Calculated properties

r2SCAN gives ScHf2ZrAs4 (P2/m) an electronic DOS at the Fermi energy of 0.42 per eV per atom.

r2SCAN gives ZrTaNb4 (C2/m) an electronic DOS at the Fermi energy of 1.57 per eV per atom.

r2SCAN predicts that Y3Pd20P6 (Fm-3m) has an electronic DOS at the Fermi energy of 0.43 per eV per atom.

r2SCAN gives DyRhGe2 (Immm) an electronic DOS at the Fermi energy of 0.25 per eV per atom.

r2SCAN predicts that Fe6GaGe (P4/mmm) has an electronic DOS at the Fermi energy of 0.54 per eV per atom.

r2SCAN gives Y3Co2Al7 (R-3m) an electronic DOS at the Fermi energy of 0.58 per eV per atom.

r2SCAN+rVV10 gives BaAu4SnSb2 (P4/mmm) an electronic DOS at the Fermi energy of 0.32 per eV per atom.

r2SCAN gives Pd2Ag5Al (Pbam) an electronic DOS at the Fermi energy of 0.30 per eV per atom.

r2SCAN gives orthorhombic DyPdAl an electronic DOS at the Fermi energy of 0.42 per eV per atom.

r2SCAN predicts that Sr2PtRuO6 (C2/m) has an electronic DOS at the Fermi energy of 0.16 per eV per atom.

r2SCAN predicts that SrAuIn3 (I4mm) has an electronic DOS at the Fermi energy of 0.37 per eV per atom.

r2SCAN predicts that Nb2CuZn (P4/mmm) has an electronic DOS at the Fermi energy of 0.59 per eV per atom.

r2SCAN gives AgZn2Al (Pmm2) an electronic DOS at the Fermi energy of 0.25 per eV per atom.

r2SCAN predicts that Ni3Zn2Ga (P-3m1) has an electronic DOS at the Fermi energy of 0.55 per eV per atom.

r2SCAN gives Sc2FeRh5B2 (P4/mbm) an electronic DOS at the Fermi energy of 0.27 per eV per atom.

r2SCAN predicts that Ba2NiPt3Sb4 (P-4m2) has an electronic DOS at the Fermi energy of 0.57 per eV per atom.

r2SCAN predicts that CuAl (P213) has an electronic DOS at the Fermi energy of 0.24 per eV per atom.

r2SCAN gives TiTaGe2As2 (P4mm) an electronic DOS at the Fermi energy of 0.22 per eV per atom.

r2SCAN predicts that Mn5Ru (C2/m) has an electronic DOS at the Fermi energy of 0.62 per eV per atom.

r2SCAN predicts that Rh2PtSb (Immm) has an electronic DOS at the Fermi energy of 1.09 per eV per atom.

r2SCAN gives MgZn2Ga (Cmcm) an electronic DOS at the Fermi energy of 0.18 per eV per atom.

r2SCAN gives NiSn2 (P-1) an electronic DOS at the Fermi energy of 0.48 per eV per atom.

r2SCAN gives BaIn7 (P4/mmm) an electronic DOS at the Fermi energy of 0.31 per eV per atom.

r2SCAN predicts that Ti4MoRu3 (P4/mmm) has an electronic DOS at the Fermi energy of 0.57 per eV per atom.

r2SCAN predicts that VFe4Ga (C2/m) has an electronic DOS at the Fermi energy of 0.59 per eV per atom.

r2SCAN predicts that CrNi5 (Cmmm) has an electronic DOS at the Fermi energy of 1.00 per eV per atom.

r2SCAN gives La6Sn3N2 (I4/mmm) an electronic DOS at the Fermi energy of 0.14 per eV per atom.

r2SCAN gives LaNi5Si3 (Cmcm) an electronic DOS at the Fermi energy of 0.42 per eV per atom.

r2SCAN predicts that SrAg2 (Imma) has an electronic DOS at the Fermi energy of 0.35 per eV per atom.

r2SCAN+rVV10 predicts that Cs3Pb2NpSe6 (C2/m) has an electronic DOS at the Fermi energy of 0.30 per eV per atom.

r2SCAN predicts that PuRuSb (P-62m) has an electronic DOS at the Fermi energy of 0.83 per eV per atom.

r2SCAN gives Hf3Co2Ir (Cmmm) an electronic DOS at the Fermi energy of 0.47 per eV per atom.